Within LAK, Mg2 P2 Zn1 (space group #156) is found to have a volume of 19.6 Å³/atom.

Within HSE06, Ba2CeTaO6 (space group C2/m) is found to have a calculated E_gap of 2.50 eV.